{"formula": "rock-salt MgO", "case": "Pt-on-Mg substitution (PtMg), charge +1, spin 1/2, about D4h symmetry, nucleus: Pt with 6 O at 2.06 to 2.26 Å, part of the defect and with the most spin", "xc": "PBEsol on HSE06 geometries", "remark": "transition-metal guests' couplings missed their lab check; the orbital term is left out, and may be large", "axial hyperfine parameter b for platinum-195 (defined by A∥ = a + 2b) [MHz]": 249}
{"formula": "m-ZrO2", "case": "Pt-on-Zr substitution (PtZr), charge -1, spin 1/2, about C1 symmetry, nucleus: Pt with 6 O at 1.98 to 2.29 Å, part of the defect and with the most spin", "xc": "r2SCAN on HSE06 geometries", "remark": "transition-metal guests' couplings missed their lab check; this charge is never the stable one; the orbital term is left out, and may be large; in a test radical the isotropic part was over 25% off the all-electron value", "axial hyperfine parameter b for platinum-195 (defined by A∥ = a + 2b) [MHz]": 217}
{"formula": "rutile TiO2", "sg": "P42/mnm, tetragonal", "case": "Pt-on-Ti substitution (PtTi), charge -1, spin 1/2, about D2h symmetry, nucleus: Pt with 6 O at 2.02 to 2.08 Å, part of the defect and with the most spin", "xc": "HSE06", "remark": "transition-metal guests' couplings missed their lab check; the orbital term is left out, and may be large", "axial hyperfine parameter b for platinum-195 (defined by A∥ = a + 2b) [MHz]": 194}
{"formula": "HfZrO4", "sg": "Pc, monoclinic", "case": "Pt-on-Hf substitution (PtHf), polar orthorhombic phase, Hf and Zr in alternate (001) planes, charge +1, spin 1/2, about C1 symmetry, nucleus: Pt with 6 O at 1.92 to 2.06 Å, part of the defect, 1.92 Å from the atom with the most spin", "xc": "r2SCAN on HSE06 geometries", "remark": "transition-metal guests' couplings missed their lab check; the orbital term is left out, and may be large; in a test radical the isotropic part was over 25% off the all-electron value", "axial hyperfine parameter b for platinum-195 (defined by A∥ = a + 2b) [MHz]": -135}
{"formula": "wurtzite ZnO", "sg": "P63mc", "case": "Pt on Zn's site, charge -1, spin 1/2, about Cs symmetry, nucleus: Pt with 3 O at 2.04 to 2.29 Å and 2 Zn at 2.67 to 2.68 Å, part of the defect and with the most spin", "xc": "r2SCAN on HSE06 geometries", "remark": "transition-metal guests' couplings missed their lab check; the orbital term is left out, and may be large; in a test radical the isotropic part was over 25% off the all-electron value", "axial hyperfine parameter b for platinum-195 (defined by A∥ = a + 2b) [MHz]": -149}
{"formula": "wurtzite GaN", "sg": "P63mc", "case": "interstitial Pt, charge +3, spin 1/2, about C1 symmetry, nucleus: Pt with 6 N at 2.05 to 2.40 Å and 4 Ga at 2.40 to 2.71 Å, part of the defect and with the most spin", "xc": "r2SCAN on HSE06 geometries", "remark": "transition-metal guests' couplings missed their lab check; this charge is never the stable one; the orbital term is left out, and may be large; in a test radical the isotropic part was over 25% off the all-electron value", "axial hyperfine parameter b for platinum-195 (defined by A∥ = a + 2b) [MHz]": 141}
{"formula": "diamond cubic Si", "sg": "Fd-3m", "case": "Pt on Si's site next to S on Si's site, charge -1, spin 1/2, about Cs symmetry, nucleus: Pt with 4 Si at 2.35 to 2.79 Å and 1 S at 2.40 Å, part of the defect and with the most spin", "xc": "HSE06", "remark": "transition-metal guests' couplings missed their lab check; this charge is never the stable one; the orbital term is left out, and may be large", "axial hyperfine parameter b for platinum-195 (defined by A∥ = a + 2b) [MHz]": 267}